Calculated properties

Calculations on GaAlNAs in R3m with PET-OMAD-S (machine-learned potential) (remark: without LO-TO splitting) yield a highest optical phonon frequency at Γ of 654 cm-1. With PBEsol, we obtain for Ag2MgSnS3Se in Cm, No. 8 (remark: without LO-TO splitting) a highest optical phonon frequency at Γ of 332 cm-1. Calculations on AlGa2NAs2 in Imm2, No. 44 (uniaxially strained by +2.25% along [100]) with GAM (remark: without LO-TO splitting) yield a highest optical phonon frequency at Γ of 430 cm-1. With r²SCAN, we obtain for TiPtCu in P4/nmm, No. 129 (remark: without LO-TO splitting) a highest optical phonon frequency at Γ of 286 cm-1. With HSE12, we obtain for hcp Ni in P63/mmc (+4.5% shear strain between [1-100] and [11-20]) (remark: without LO-TO splitting) a highest optical phonon frequency at Γ of 251 cm-1. With r²SCAN, we obtain for RbKAuSb in P21/m (remark: without LO-TO splitting) a highest optical phonon frequency at Γ of 177 cm-1. With PBEsol, we obtain for Cd2Cu2SiGe in P-6m2, No. 187 (remark: without LO-TO splitting) a highest optical phonon frequency at Γ of 289 cm-1. With SG4, we obtain for Zn2Cd2Se3Te in Pm (remark: without LO-TO splitting) a highest optical phonon frequency at Γ of 205 cm-1.